Computed values

Calculations on cubic LaPtSb (F-43m) with r²SCANh yield a magnetic moment of 0.0 μB/atom. With DFT (r2SCAN), we obtain for cubic BaH6RuSr (F-43m) a magnetic moment of 0.0 μB/atom. Calculations on orthorhombic Br5LaTl2 (Pnma) with r²SCAN+rVV10 yield a magnetic moment of 0.0 μB/atom. Calculations on cubic FeSSe (P2_13) with r²SCAN+rVV10 yield a magnetic moment of 0.0 μB/atom. With DFT (r2SCAN), we obtain for trigonal C7S8V4 (P-3) (remark: the magnetic order is undecided) a magnetic moment of 0.2 μB/atom. With DFT (r2SCAN), we obtain for Pd2Ag3Zn (P4/mmm) a magnetic moment of 0.0 μB/atom. Calculations on Ba3ThTl2Sn6 (P-3m1) with vdW-DF-cx yield a magnetic moment of 0.0 μB/atom. With r²SCAN+rVV10, we obtain for rhombohedral Al5Se8 (R-3m) a magnetic moment of 0.0 μB/atom. With hybrid DFT (HSE06), we obtain for tetragonal P2Si3Zn (I-4m2) a magnetic moment of 0.0 μB/atom. Calculations on Ag2SeS (P-4m2) with r²SCAN+rVV10 yield a magnetic moment of 0.0 μB/atom. With DFT (r2SCAN), we obtain for tetragonal Co2Pt3 (I4/mmm) a magnetic moment of 1.1 μB/atom. With DFT (r2SCAN), we obtain for CaY7N8 (Fm-3m) a magnetic moment of 0.0 μB/atom. Calculations on tetragonal As2PtSr4 (I-42d) with r²SCAN+rVV10 yield a magnetic moment of 0.0 μB/atom. With DFT (r2SCAN), we obtain for BaSi2 (P6/mmm) a magnetic moment of 0.0 μB/atom. Calculations on Ga2O3 (Cmc21) with DFT (r2SCAN) yield a magnetic moment of 0.0 μB/atom. Calculations on tetragonal H8Sn2Ti5 (P4/mmm) with DFT (PBEsol) yield a magnetic moment of 0.0 μB/atom.